With DFT-HSE06, we obtain for B replacing Te (BTe) in Mg3CdTe4 [#215] (an ordered alloy) a distance from the B atom to its nearest neighbour, Cd (charge -2) of 2.22 Å and a displacement of the B atom from the lattice site (charge -2) of 0.07 Å.
With r²SCAN+rVV10, we obtain for the P21/c monoclinic phase of HfO2 with Y dopants on 3.12% of cation sites and V co-dopants on 3.12% (stress-free, one quasi-random Hf30YVO64 cell) (remark: not checked against measurements) a Hill bulk modulus of 169 GPa and a Hill shear modulus of 94 GPa.
With a mean-field microkinetic model on rev-vdW-DF2 (worse than guessing on published processes), we obtain for thermal ALD of Pt on Pt(111) from Pt(acac)2, then chd (doses: 10 Pa for 2 s then 100 Pa for 10 s, with 5 s purges, acac: acetylacetonate, chd: 1,3-cyclohexadiene) (remark: this model missed its lab check; the model has no sink for the precursor's carbon, so any that stays limits growth; self-limited growth, with solid C favoured) a net Pt growth per cycle (100 °C) of 0.68 atoms/nm².
With DFT-HSE06, we obtain for the complex formed by N replacing O and the Cu interstitial (N_O–Cu_i) in monoclinic HfO2 [#14] (charge +1, spin 1/2, on the O site with 3 Hf at a mean 2.08 Å, about C1 symmetry, nucleus: Hf with 6 O at 2.05 to 2.25 Å, 1 N at 2.10 Å and 1 Cu at 2.52 Å, 2.52 Å from the atom with the most spin) (remark: hardly checked against measurements for such a metal; the isotropic part lacks core polarization) an isotropic ¹⁷⁷Hf hyperfine coupling a of -6.86 MHz and an axial ¹⁷⁷Hf hyperfine coupling b (A∥ = a + 2b) of 0.27 MHz.
Calculations on an ordered monolayer of the amine C12H27N (R-NH2 → RNH2*, R = dodecyl) on (110) face of bare tantalum with optB88-vdW on rev-vdW-DF2 geometries (remark: this kind of calculation missed its lab check) yield a packing density with the lowest energy per molecule (out of 3.72, 4.35 and 5.21) of 3.72 molecules/nm².
Calculations on a C atom (in a molecule with no bond to the surface; bonded to 3 H and C; one of 4 alike) of intact adsorbed SiH3(NiPr2) on bare Ir(111) (coverage 0.98 per nm²) with PBEsol ΔSCF on r²SCAN+rVV10 geometries (remark: its lab check passed, but had no case like this; at best metastable, as a reacted form is lower) yield a core-level C 1s binding energy (from the Fermi level, calibrated to one measured line) of 283.48 eV.
Calculations on MoO2F2* → MoOF2* + O* on Mo(110) already carrying 7.1 × 10¹⁴ CH3/cm² (1.12 nm² cell) with RPBE//rev-vdW-DF2 yield an activation barrier from the adsorbed reactant of 0.77 eV and an energy of the transition state relative to the gas-phase reactant of -0.03 eV.
Calculations on gaseous SiH(NiPr2) (name: (diisopropylamido)hydridosilicon) with G0W0@ωB97X-D3(BJ)//ωB97X-D3(BJ) yield a binding energy of occupied level 7 (counted from the highest, with levels of like energy grouped) of 13.2 eV, a binding energy of occupied level 8 (counted from the highest, with levels of like energy grouped) of 13.8 eV, a binding energy of occupied level 9 (counted from the highest, with levels of like energy grouped) of 14.4 eV, a binding energy of occupied level 10 (counted from the highest, with levels of like energy grouped) of 14.5 eV, a binding energy of occupied level 11 (counted from the highest, with levels of like energy grouped) of 15.0 eV and a binding energy of occupied level 12 (counted from the highest, with levels of like energy grouped) of 15.3 eV.
Calculations on a hydroxyl's O at interstitial H (charge -1; with two electrons trapped on metals) in amorphous indium gallium oxide with an atomic In:Ga ratio of 1:5 with LAK on r²SCAN geometries (remark: such values missed their lab check; a learned potential made the glass; some sites may ionize in a larger cell; some sites aren't minima in HSE06; most sites include a lasting rearrangement of the glass; most sites are probably less stable than at charge +1) yield a size of the quadrupole coupling C_Q of ¹⁷O (mean over the 12 sites where it's bonded to 1 In and 1 Ga) of 6.29 MHz and a size of the quadrupole coupling C_Q of ¹⁷O (mean over the 3 sites where it's bonded to 1 In and 2 Ga) of 6.66 MHz.
With LAK on r²SCAN geometries, we obtain for an O atom (bonded to 2 In and 3 Zn at 1.97 to 2.53 Å) in amorphous indium zinc oxide with an atomic In:Zn ratio of 1:2 (defect-free, quenched sample 7) (remark: such values missed their lab check; a learned potential made the glass) a quadrupole coupling C_Q of ¹⁷O of -2.29 MHz.
With rev-vdW-DF2, we obtain for adsorbed AlCl on Rh(100) a shortest bond from adsorbate Al to surface Rh of 2.54 Å and a Al-Cl bond length within the adsorbate of 2.11 Å.
With HSE06 on r²SCAN geometries, we obtain for an O atom (bonded to 2 In and 2 Zn; 3.61 Å from the defect) at interstitial H (charge -1; as a hydroxyl; nearest metals Zn at 2.3 Å, Zn at 2.4 Å, In at 2.5 Å, Zn at 2.7 Å and Ga at 2.8 Å) in amorphous In-Ga-Zn oxide (In:Ga:Zn = 5:1:3) (remark: such values missed their lab check; a learned potential made the glass; the structure isn't a minimum in HSE06; it may ionize in a larger cell; metals trap two of the electrons, and in HSE06 such forms are almost never as stable as charge +1; includes a lasting rearrangement of the glass; the sign means little, as η is near 1) a quadrupole coupling C_Q of ¹⁷O of 2.79 MHz.
With HSE06-D3(BJ)//r²SCAN+rVV10 with a CCSD(T) cluster correction, we obtain for the etch step (*O)3Si(CH3) + OH(g) → (*O)3Si(CH2•) + H2O(g) (OH• taking H) on α-cristobalite SiO2(101) with 4.9 single silanols per nm² (1.63 nm² cell) (remark: this method missed its lab check on barriers; a barrierless path may exist; semilocal DFT tends to lower or remove radicals' barriers) an activation barrier (from the adsorbed state) of 0.15 eV, a transition-state energy (relative to the separated reactants) of -0.27 eV, a reverse barrier (from the adsorbed products) of 1.02 eV and an overall barrier (largest rise from any state to a later one, desorption included) of 0.62 eV.
Calculations on Ti5Si3 [P63/mcm] (Mn5Si3-type structure, in shear on (01-10) along [0001], other stresses relaxed) with DFT-r2SCAN (remark: this method missed its lab check) yield an ideal shear strength (first peak of the true stress) of 18.0 GPa and a ratio of the ideal strength to the shear modulus of 0.176.
With DFT-HSE06, we obtain for an O atom (bonded to 2 Si at 1.61 to 1.65 Å with an angle of 125°; 2.4 Å from the defect's centre; 3.6 Å into the amorphous SiO2 from the interface) at interstitial H (charge -1; 2.0 Å into the amorphous SiO2 from the interface) in a stack of SiO2/Si0.5Ge0.5(001) strained to Si (remark: one small model of the interface; the alloy is an ordered stand-in) an intrinsic-atomic-orbital (IAO) charge of O (ground state) of -0.93 e.
Calculations on B diffusing interstitially in Pd2Si [#189] (at the highest saddle for diffusion in three dimensions, B next to 4 Pd and 2 Si, host Si displaced off the lattice sites) with DFT-r2SCAN yield a Bader charge of B of -0.09 e and a Bader volume of B of 7.9 Å³.
With DFT-HSE06, we obtain for the complex formed by Ga replacing Mg and Li replacing Mg (GaMg–LiMg) in rock-salt MgO (charge -1, spin 1/2, about C2v symmetry, nucleus: Mg with 6 O at 2.02 to 2.11 Å, 4.36 Å from the atom with the most spin, mean of 2 alike) (remark: this charge is never the stable one) a quadrupole coupling eQVzz/h of ²⁵Mg of -5.15 MHz, a field-gradient asymmetry η of 0.00, a net spin on the atom (in its Voronoi cell) of 0.009 electrons, a net s spin on the atom (in its PAW sphere) of 0.003 electrons, a net p spin on the atom (in its PAW sphere) of 0.002 electrons and a net d spin on the atom (in its PAW sphere) of 0.001 electrons.
Calculations on the reaction Si-O + NH3 → Si-NH2 + H-O of one molecule with one Si-O bond in B-doped silica glass with B/Si = 4/15 (simulated as Si30B8O72) (at one 1.61 Å bond picked as typical, with the attacked Si bonded to 4 O, and the leaving O to 2 Si at an angle of 144° to the bond, in the product) with r²SCAN+rVV10 (remark: the glass is a bond-switching model) yield a distance from the attacked Si to the leaving O of 2.53 Å, a distance from the attacked Si to the molecule's N of 1.68 Å, a distance from the molecule's N to the transferred H of 3.07 Å and a distance from the leaving O to the transferred H of 0.97 Å.
With DFT-PBEsol, we obtain for the band of the bend of CH bonded to two C and Ru (mixed with the C-C stretch of CH bonded to two C and Ru; the highest in wavenumber of 6 such; 2 modes per cell) at the reacting site after the step RuCp2 → Ru(C5H5)* + C5H5* on clean (111) surface of copper (0.9 nm² cell) (remark: such values missed their lab check in r2SCAN+rVV10; the product may have lower forms) a harmonic wavenumber (intensity-weighted mean) of 1384 cm-1.
With DFT-r2SCAN, we obtain for an O atom (neighbours Ga at 1.84 Å (which has 4 O), In at 2.11 Å (6 O), In at 2.14 Å (5 O); 2.73 Å from the defect) at an O vacancy (charge 0; the missing O was bonded to 1 In and 2 Ga; nearest metals In at 1.7 Å, Ga at 1.8 Å, Ga at 2.6 Å, Ga at 3.1 Å and In at 3.8 Å) in amorphous In-Ga-Zn-O (In:Ga:Zn = 3:2:1) (remark: such values missed their lab check; a learned potential made the glass; the sign means little, as η is near 1) a quadrupole coupling C_Q of ¹⁷O of 3.56 MHz and a field-gradient asymmetry η of 1.
Calculations on gaseous Hf(NMe2)(OH)2 (name: (dimethylamido)dihydroxohafnium) with binary-encounter-Bethe (BEB) theory on G0W0 levels//ωB97X-D3(BJ) (remark: not checked against measurements) yield a peak total electron-impact ionization cross section of 18.4 Å² and an electron energy at the peak of the ionization cross section of 74 eV.
Calculations on polar orthorhombic (Pca21) HfO2 with Sc on 6.25% of the cation sites and compensating vacancies on 1.56% of the O sites ((001) film at +3% biaxial strain, one quasi-random Hf30Sc2O63 cell, lowest unconstrained path found for polarization reversal in 32 formula units) with r²SCAN+rVV10 (remark: not checked against measurements; the path passes a structure below both polar states; its saddle is one of uniform reversal) yield a switching barrier of 12.1 meV per formula unit.
With RPBE//r²SCAN+rVV10, we obtain for the reaction Ga(SCH3)* + 2 F* → Ga vacancy + GaF2(SCH3)(g) at a top Ga atom (originally bonded to 5 F) on GaF3(01-12) at its fivefold site (2.01 nm² cell) (remark: not checked against measurements) a desorption energy of the etch product of 1.86 eV.
Calculations on the etch step (*Ge)2GeCl2 + HF(g) → (*Ge)GeCl2F + *GeH (HF breaking the Ge-Ge back bond; once the site has reacted with 1 Cl2) on Cl-Ge(100) surface (2×1, 1 Cl on each dimer atom) (1.28 nm² cell) with transition-state theory on RPBE//r²SCAN+rVV10 (remark: r2SCAN+rVV10 missed its lab check on barriers; includes the strain of a crowded layer; this method's largest rise lies between other states) yield a log10 of the rate of crossing the barrier in s⁻¹ (from the gas at 1 Torr, per free site, 25 °C) of -5.2, a log10 of the rate of crossing the barrier in s⁻¹ (from the gas at 1 Torr, per free site, 250 °C) of -1.3 and a log10 of the rate of crossing the barrier in s⁻¹ (from the gas at 1 Torr, per free site, 600 °C) of 1.0.
Calculations on transport of a substitutional Si atom with an accompanying vacancy on the Ni sublattice along the Σ3 (111)[1-10] symmetric tilt grain boundary of CsCl-prototype NiAl with DFT-r2SCAN (remark: not checked against measurements; a path might leave an antisite behind; a lower path may exist) yield a migration barrier (along [1-10]) of 2.20 eV and a migration barrier (along [11-2]) of 2.20 eV.
Calculations on Au replacing Al (AuAl) in YAl3N4 [#8] (an ordered alloy, on the 2a site with 4 N neighbours at a mean 1.96 Å) with r²SCAN with HSE06 band edges (remark: a charge may not be stable; the carriers may be the host's own) yield a highest stable charge of 4 e.
With DFT-r2SCAN, we obtain for a Ga atom (bonded to 4 O; 3.73 Å from the defect) at an O vacancy (charge 0; the missing O was bonded to 2 Ga and 1 Zn; nearest metals Ga at 1.5 Å, Ga at 1.7 Å, Ga at 3.5 Å, Ga at 3.6 Å and Zn at 3.6 Å) in amorphous gallium zinc oxide with an atomic Ga:Zn ratio of 1:1 (remark: not checked against measurements; a learned potential made the glass; includes a lasting rearrangement of the glass; with the core hole its sign may differ) an initial-state Ga 1s binding-energy shift (relative to its element's mean in the defect-free film) of -0.35 eV and an initial-state Ga 1s binding-energy shift (relative to the same atom without the defect) of -0.09 eV.
Calculations on the gas-phase dissociative ionization e⁻ + AsMe2(OiPr) → AsMe2⁺ + OiPr + 2 e⁻ with r²SCAN-D4//ωB97X-D3(BJ) (remark: not checked against measurements) yield a thermochemical threshold energy at 0 K of 10.87 eV.
With DFT-r2SCAN, we obtain for Nb replacing Al (NbAl) in InAl3P4 [#215] (an ordered alloy) a Bader charge of the Nb atom (defect charge +2) of 1.63 e, a Bader charge of the Nb atom (defect charge +1) of 1.51 e, a Bader charge of the Nb atom (defect charge 0) of 1.35 e and a Bader charge of the Nb atom (defect charge -1) of 1.20 e.
With DFT-r2SCAN, we obtain for an extra Nb atom in amorphous TiN (relaxed from the largest voids, mean over sites) (remark: a learned potential made the glass) a Bader charge of Nb (at the easiest hop's saddle) of 1.01 e.
Calculations on the complex formed by C replacing B and the H interstitial (C_B–H_i) in BN [#216] (charge +1, spin 1/2, about C3v symmetry, nucleus: N with 1 H at 1.04 Å and 3 B at 1.53 Å, 2.31 Å from the atom with the most spin) with DFT-HSE06 yield an isotropic ¹⁴N hyperfine coupling a of 36.2 MHz, an axial ¹⁴N hyperfine coupling b (A∥ = a + 2b) of 14.0 MHz, a quadrupole coupling eQVzz/h of ¹⁴N of 0.77 MHz, a field-gradient asymmetry η of 0.00, a net spin on the atom (in its Voronoi cell) of 0.197 electrons and a net s spin on the atom (in its PAW sphere) of 0.015 electrons.
Calculations on the (20-21) surface of Co [P63/mmc] (unreconstructed, terrace ending in a close pair of planes, vicinal to (10-11), second lowest-energy edge termination in PBEsol, whose least coordinated atom is Co with 6 neighbours) with RPBE on rescaled PBEsol geometries (remark: not checked against measurements) yield a work function of 4.24 eV. When Co (hcp, P63/mmc) is measured, the work function is 5 eV.